| compound | symmetry | case | method | remark | result |
|---|---|---|---|---|---|
| α-cristobalite SiO2(101) with 4.9 NH2 per nm² | - | band of the Si-N stretch of NH2 bonded to Si (mixed with the motion of the slab's own bonds; 7 modes per cell) at the reacting site before the step N-H* + HfCl4 → N-HfCl3* + HCl, 1.6 nm² cell | HSE06-D3(BJ) | such values missed their lab check in r2SCAN+rVV10; one of several forms of this termination | harmonic freq. (intensity-weighted avg.) 907 cm^-1 |
| Si(100)-(2×1), with one H on each dimer atom | - | Mo atom (in Cl4HMo; bonded to H and 4 Cl) of reacted MoOCl4 (split into Cl4Mo (on H) and O (on Si)), coverage 0.85 per nm² | r2SCAN on r2SCAN+rVV10 geometries | other products may be lower; less sure, as electrons probably drifted into a level that the hole pulls down | net Bader charge of the core-ionized molybdenum atom, core-hole charge included 1.53 e; Mo atomic spin moment (core-hole state) 1.47 μ_B; adsorbate Bader electron gain in the core-hole state (overstates charge transfer) 0.37 |
| amorphous In-Zn-O with In:Zn = 2:1 | - | Zn atom (bonded to 4 O; 3.42 Å from the defect) at interstitial H (charge -1; as a hydroxyl; nearest metals Zn at 2.3 Å, In at 2.5 Å, In at 2.7 Å, In at 2.8 Å and In at 2.9 Å) | HSE06 on r2SCAN geometries | such values missed their lab check; a learned potential made the glass; it may ionize in a larger cell; metals trap two of the electrons, and in HSE06 such forms are almost never as stable as charge +1 | QCC C_Q for Zn-67 25.2 MHz |
| TiN | Fm-3m | cleavage through a sheet of interstitial H in the (100) plane, 2.79 H per nm² or 1 per 4 primitive cells of the plane, neutral cell, cut between atomic planes 2.12 Å apart, with Ti and N outermost on both sides | r2SCAN | not checked against measurements | rigid ΔW_sep per H atom (doped minus pure crystal) -1.01 eV; peak tensile stress in unrelaxed cleavage 27.5 GPa; relative change in peak traction with respect to the pure crystal -14.2 % |
| amorphous In-Ga-Zn oxide (In:Ga:Zn = 1:4:1) | - | Ga atom (bonded to 4 O; 3.92 Å from the defect) at an O vacancy holding one H (charge +1; as H on metal; the missing O was bonded to 2 Ga and 1 Zn; nearest metals Zn at 1.6 Å, Ga at 1.7 Å, Ga at 3.1 Å, Ga at 3.1 Å and Ga at 3.3 Å) | r2SCAN | such values missed their lab check; a learned potential made the glass | ⁷¹Ga quadrupolar coupling constant C_Q -19.6 MHz; electric-field-gradient (EFG) asymmetry η 0.52 |
| amorphous In-Zn-O with In:Zn = 1:2 | - | Zn atom (bonded to 4 O; 3.93 Å from the defect) at an O vacancy with one H 2.9 Å away (charge -1; as H on metal; the missing O was bonded to 1 In and 3 Zn; the metals nearest to the vacant site are Zn at 1.5 Å, Zn at 1.6 Å, Zn at 1.9 Å, In at 2.7 Å and In at 2.9 Å) | r2SCAN | not checked against measurements; a learned potential made the glass; metals trap two of the electrons, and in HSE06 such forms are almost never as stable as charge +1; without the cell's charged background, about 0.2 eV higher per unit of positive charge; with the core hole its sign may differ | Zn 1s binding energy shift in the initial-state approximation, relative to the Zn mean in the pristine film 0.07 eV; initial-state ΔBE(Zn 1s) vs. the same atom without the defect 0.04 eV |
| pristine (010) facet of β-phase Ga2O3 | - | surface Ga atom (bonded to 5 O; 1.6 Å below the adsorbate-free surface's top heavy atom) beside reacted SiH(NMe2)3 (split into C4H12N2Si (on Ga and O), H (on Ga) and C2H6N (on Ga)), coverage 0.73 per nm² | r2SCAN+rVV10 | the surface is metastable, as it has a lower form; other products may be lower | minimum Ga–O bond length 1.80 Å; longest Ga-O bond distance 2.20 Å |
| 8-formula-unit perovskite BaZrO3 cell containing 1 Bi and 1 Na in place of Ba atoms | - | lowest arrangement found, stress-free, space group Pm, pseudocubic axes a ≤ b ≤ c | PBEsol on r2SCAN+rVV10 geometries | this method missed its lab check | high-frequency dielectric constant along a 5.01; ε_∞ (E ∥ b) 4.93; ε_∞ (E ∥ c) 4.92 |
| the bcc W(110) / 4 atomic planes of W2N (fcc metal with ordered N in half of its octahedral holes)(001) / bcc W(110) junction | - | listed from the bottom up, matched at 8:3:8 surface cells, strained by up to 3%, each crystal's close-packed rows turned from the last one's by 8° then 8° | r2SCAN | this method missed its lab check; an idealized interface; a layer is distorted or partly rebuilt; a lower structure may exist | adhesion energy W_ad between the bottom W and the W2N film 5.17 J/m² |
| Si dangling bond (backed by three O) with added OH near the interface of SiO2 on Si0.75Ge0.25(001) strained to Si | - | 3.6 Å into the amorphous SiO2 from interface 2 | HSE06 | one site in one model; the site was built around H, so may be tight; a lower structure may be missing; not checked against measurements | passivation energy with atoms taken from or released to O2 and H2 molecules, E_F at mid-gap of Si0.75Ge0.25 (negative exothermic) -5.47 eV; passivation reaction energy (negative if exothermic) from H2O, releasing 1/2 H2, Fermi level at mid-gap of Si0.75Ge0.25 -2.86 eV |
| a vacancy of O at the 180° domain wall on (010) in polar orthorhombic (Pca21) HfO2 | - | with the tetragonal pattern kept and the polar layers in register, at +1% biaxial strain across the polar axis, charge 0, defect at (0.25, 0.75, 0.25) of the non-polar parent's cell, 3-fold O site, one defect per 53 Å² of wall, wall moving with oxygen staying in its cation tetrahedron | PBEsol on r2SCAN+rVV10 geometries | not checked against measurements | easier-direction activation barrier for a domain-wall step across the defect 0.161 eV; barrier to the wall stepping through the defect in the less favorable direction 0.162 eV; overall energy barrier for the domain wall to pass the defect, easier direction 0.351 eV; ΔE_barrier for the DW to pass the defect, overall, harder direction 0.351 eV; activation energy for motion of an equal area of pristine domain wall 0.288 eV |
| clean NiSi(010) (Pnma setting, b the shortest axis) | - | surface Ni atom (bonded to 4 Si, and to Br and Ti of the adsorbate; 0.3 Å above the adsorbate-free surface's top heavy atom; one of 2 alike) beside reacted TiBr4 (split into Br3Ti (on Ni and Si) and Br (on Si)), coverage 0.89 per nm² | RPBE ΔSCF on r2SCAN+rVV10 geometries | its lab check passed, but had no case like this; the thin slab distorts; the surface is metastable, as it has a lower form; other products may be lower | ΔBE(Ni 2p3/2) vs. the substrate peak -0.93 eV |
| 2-atom Au cluster on the bare InP(110) surface | - | lowest form found, unreacted with the surface | HSE06+D3(BJ)//r2SCAN+rVV10 | the same calculation in r2SCAN+rVV10 missed its lab check | E_b = [n E_adatom/slab − E_cluster/slab − (n − 1) E_slab]/n 0.60 eV; E_(N−1) + E_1 − E_N (adsorbed clusters and isolated adatom) 1.19 eV; average binding energy per atom of the supported cluster, free-atom reference (positive = bound) 2.96 eV |
| dissociation of adsorbed SiH2Cl2 into adsorbed SiH2Cl and adsorbed Cl on the Si-terminated (111) surface of CoSi2 precovered with 9.0 Cl per nm² | - | 1.12 nm² cell | rev-vdW-DF2 | this method missed its lab check on clean surfaces' barriers; the barrier may be too high, as the path starts above the reactants' lowest state; may include a further rebuilding of the surface | apparent activation barrier, referenced to the gas-phase reactant 3.06 eV |
| amorphous Ga-Zn oxide (Ga:Zn = 1:2) | - | O atom (bonded to 1 Ga and 3 Zn; 2.93 Å from the defect) at an O vacancy holding one H (charge +1; as H on metal; the missing O was bonded to 2 Ga and 1 Zn; nearest metals Ga at 2.1 Å, Zn at 2.3 Å, Ga at 2.4 Å, Ga at 3.0 Å and Zn at 3.2 Å) | LAK on r2SCAN geometries | such values missed their lab check; a learned potential made the glass; includes a lasting rearrangement of the glass | ¹⁷O quadrupole coupling C_Q (eQV_zz/h) -2.87 MHz |
| AlN (aluminum nitride) | - | manganese dopant on an aluminum site, charge -1, spin 5/2, about C3v symmetry, nucleus: Al with 4 N at 1.89 Å, 4.99 Å from the atom with the most spin | r2SCAN on HSE06 geometries | - | ²⁷Al quadrupolar coupling constant 0.64 MHz; local spin population from Voronoi analysis 0.003 electrons |
| ligand-loss step Al(CH3CH(CH2)CH3)3F(ad) → Al(CH3CH(CH2)CH3)2F(ad) + CH3CH(CH2)CH3(ad) on the Al/Ir-terminated IrAl(110) slab | - | - | harmonic transition-state theory on rev-vdW-DF2 | this method missed its lab check on barriers; a bond is so stretched that an adsorbate may be little more than its pieces; the path may not begin at the reactant's pose; DFT didn't follow the whole path | log10 k_f(300 °C) in s⁻¹ 6.7; log10 k_f(400 °C) in s⁻¹ 7.5; log10 of the reverse rate constant in s⁻¹ at 300 °C, per site at unit coverages -3.7 |
| bilayer of ZrSSe (S-Zr-Se from the bottom) on ZrS2 in AbC BaC stacking | - | sites lettered from the bottom, anions in capitals, strained to a common lattice | rev-vdW-DF2 | not checked against measurements | electrostatic potential offset between vacuum plateaus (top minus bottom) -49.5 mV; wavenumber of the rigid-layer shear mode 15.6 cm^-1; out-of-plane rigid-layer mode frequency 37.7 cm^-1 |
| Co (cobalt) | P63/mmc | in shear on (0001) along [1-100], other stresses relaxed | RPBE | the same calculation in PBEsol missed its lab check | ideal shear strength (first maximum of the true stress) 5.45 GPa |
| a bilayer of PtSSe (S-Pt-Se from the bottom) on ZrS2 in AbC AcB stacking | - | sites lettered from the bottom, anions in capitals, strained to a common lattice | r2SCAN+rVV10 | not checked against measurements | calculated E_g 1.04 eV |
| the reaction CH3CNCH3* → CH3N* + CH3C* on Al-terminated NiAl(100) | - | - | harmonic transition-state theory on RPBE//rev-vdW-DF2 | - | log10 k_f(200 °C) in s⁻¹ 5.6; log10 k_f(300 °C) in s⁻¹ 7.1; log10 k_f(400 °C) in s⁻¹ 8.2; log10 of the reverse rate constant in s⁻¹ at 300 °C, per site at unit coverages 4.1 |
| Fd-3m silicon host with selenium impurities at 3.12% occupancy of the Si site (1.5×10²¹ cm⁻³) | - | periodic array of neutral dopants, at the undoped r2SCAN lattice, no spin-orbit coupling | r2SCAN | not checked against measurements; its carriers are neither clearly free nor bound | calculated average position of the impurity-derived gap band with respect to the valence band top 0.91 eV; calculated lower edge of the in-gap impurity band relative to the VBM 0.33 eV; calculated highest energy of the in-gap dopant band relative to the VB edge 1.15 eV; fractional occupation of the impurity band in the band gap 94 %; degree of localisation on Se of the impurity band in the gap 14 %; proportion of the impurity-induced gap states on the selenium atom's nearest neighbours 37 % |
| the reaction Si2H6* → 2 SiH3* on Si-terminated PtSi(011) (axes b < a < c) precovered with 15.8 Si per nm² | - | 1.58 nm² cell | r2SCAN+rVV10//rev-vdW-DF2 | the same calculation in rev-vdW-DF2 missed its lab check on clean surfaces' barriers; the search may have missed a lower arrangement of the layer | transition-state energy relative to the adsorbed reactant 1.17 eV; apparent activation barrier, referenced to the gas-phase reactant 0.76 eV; ΔE_a,app (covered − clean), with gas-phase reference states 0.65 eV |
| IrSi (iridium monosilicide) | Pnma | hafnium dopant on a silicon site, rich limits set by the pure elements or spontaneous vacancies, ignoring other compounds | optB86b-vdW on r2SCAN geometries | not checked against measurements | Hf impurity formation energy in the Ir-rich limit, referenced to bulk Hf -0.77 eV; Hf impurity formation energy in the Si-rich limit, referenced to bulk Hf 0.52 eV |